clean NiSi(010) surface (indexed in Pnma with b as the shortest axis), surface Si atom (bonded to 4 Ni and Si, and to O of the adsorbate; level with the adsorbate-free surface's top heavy atom) beside intact adsorbed EtOH, coverage 0.89 × 10¹⁴ cm⁻² | RPBE ΔSCF on r2SCAN+rVV10 geometries (remark: its lab check passed, but had no case like this; the thin slab distorts; the surface is metastable, as it has a lower form) | Si 2p3/2 core-level binding energy relative to EF (calibrated against one experimental peak) 100.08 eV | silicon 2p3/2 core-electron binding energy shift (ΔCEBE) from the same level in the substrate 0.41 eV